Cr3Co3Bi2 [P-6m2] was studied in PBEsol, where its average DOS within approximately ±0.2 eV of the Fermi level equals 1.099 states/eV per atom, its spin polarization near EF equals -24.23 % and its largest single-site spin moment (m_max) equals 0.859 Bohr magnetons.
Within LDA, Co2CrFeN4 [Cm, #8] (-1% biaxial strain in the (001) plane) is found to have an average DOS within approximately ±0.2 eV of the Fermi level of 0.721 states/eV per atom.
Within rev-vdW-DF2, Zr4CoCu [I422] (on the lattice of Zr4CoAu) is found to have an average DOS within approximately ±0.2 eV of the Fermi level of 1.263 states/eV per atom.
ordered Hf1.5Zr1.5CN [Pm, #6] (+1.6% biaxial strain in the (010) plane, other dimensions held) was studied in LDA, where its average DOS within approximately ±0.2 eV of the Fermi level equals 0.616 states/eV per atom, its strain energy equals 10.19 meV per atom and its average in-plane stress (tensile positive) equals 7.018 GPa.
Within SCAN, MnO6ReSr2 [Fm-3m, #225] (remark: doubtful) is found to have an average DOS within approximately ±0.2 eV of the Fermi level of 0.377 states/eV per atom, a spin polarization near EF of -25.62 % and a largest single-site spin moment (m_max) of 3.359 Bohr magnetons.
Within rVV10, Ge2Ga2Te5 [P-3m1] (remark: doubtful: the k-mesh, or the interpolation on it, may be too coarse) is found to have an average DOS within approximately ±0.2 eV of the Fermi level of 0.451 states/eV per atom.
Within PBEsol, LiCu [R-3m] is found to have an average DOS within approximately ±0.2 eV of the Fermi level of 0.332 states/eV per atom.
Within PBEsol, N5Ti2VZr2 [R-3m, #166] (+1.6% biaxial strain in the (0001) plane, other dimensions held) is found to have an average DOS within approximately ±0.2 eV of the Fermi level of 0.501 states/eV per atom, a strain energy of 9.855 meV per atom and an average in-plane stress (tensile positive) of 9.628 GPa.
Within PBEsol, Al6Cu2Ru [I4/mmm, #139] (+3% biaxial strain in the (001) plane) is found to have an average DOS within approximately ±0.2 eV of the Fermi level of 0.438 states/eV per atom and an average in-plane stress (tensile positive) of 4.716 GPa.
Within r²SCAN, Ge2IrPt3Si2 [Pm, #6] (+3% biaxial strain in the (001) plane, other dimensions held) is found to have an average DOS within approximately ±0.2 eV of the Fermi level of 0.291 states/eV per atom.
Pb2RuSnO6 [P4/mmm] was studied in PBEsol, where its average DOS within approximately ±0.2 eV of the Fermi level equals 0.354 states/eV per atom, its spin polarization near EF equals 11.17 % and its largest single-site spin moment (m_max) equals 0.781 Bohr magnetons.
HfMoS4 [P-6m2, #187] was studied in vdW-DF2 (remark: doubtful), where its average DOS within approximately ±0.2 eV of the Fermi level equals 0.136 states/eV per atom.
L21 CoCu2Sn was studied in WC, where its average DOS within approximately ±0.2 eV of the Fermi level equals 0.815 states/eV per atom, its ⟨vF⟩ equals 3.685 10⁵ m/s, its spin polarization near EF equals -45.56 % and its largest single-site spin moment (m_max) equals 0.914 Bohr magnetons.
Within optB88-vdW, CHf2Si [R-3m, #166] (at 8 GPa) is found to have an average DOS within approximately ±0.2 eV of the Fermi level of 0.318 states/eV per atom.
Within r²SCAN, AuBiHg2 [F-43m, #216] (at 3 GPa) is found to have an average DOS within approximately ±0.2 eV of the Fermi level of 0.485 states/eV per atom and a ⟨vF⟩ of 8.426 10⁵ m/s.
Within r²SCAN+rVV10, CdB4Ge [Pmmm] is found to have an average DOS within approximately ±0.2 eV of the Fermi level of 0.212 states/eV per atom.